According to r2SCAN, trigonal ZnGeTeO<sub>6</sub> (space group P312) has a density ρ of 6.19 g/cm³, a signed distance to the hull of all other phases (positive above) of 5 meV/atom and an atomisation energy per atom of 4.16 eV atom⁻¹. According to r2SCAN+U+rVV10, Ca9MnO8(AsO4)2 (space group R-3m) (remark: the magnetic order is undecided) has a net spin moment of 0.11 Bohr magnetons per atom. At the HSE06 level, trigonal TmZr<sub>2</sub>Pt<sub>2</sub>AgSn<sub>3</sub> (space group P3m1) (remark: 4f levels left out) shows a calculated band gap of 0.68 eV. According to Boltzmann equation in r2SCAN+rVV10, with W's mass set to 96, hexagonal ordered W<sub>0.5</sub>Mo<sub>0.5</sub>S<sub>2</sub> (space group P-6m2) (temperature: 300, mass of: W, mass: 96.0) has a coherence fraction κ<sub>C</sub>/(κ<sub>P</sub> + κ<sub>C</sub>) at 300 K from r2SCAN BTE calculations with one element's mass modified of 0.04 %, a 4-phonon to total scattering rate ratio τ<sub>4ph</sub>⁻¹/τ<sub>tot</sub>⁻¹ for heat-carrying modes with one element's mass rescaled (phonon BTE, r2SCAN, 300 K) of 2.0 %, a phonon mean free path at 50% cumulative lattice thermal conductivity at 300 K (BTE, r2SCAN, one element's mass changed) of 186.3 nm, a κ<sub>L</sub> along a at 300 K (BTE, r2SCAN, one element's mass modified) of 117.41 W/(m·K), a r2SCAN lattice thermal conductivity κ<sub>lat</sub> in the b direction at 300 K from the Boltzmann transport equation with one element's mass altered of 117.41 W/(m·K) and a r²SCAN Boltzmann transport lattice thermal conductivity κ<sub>lat</sub> along c at 300 K with an artificial mass for one element of 3.16 W/(m·K).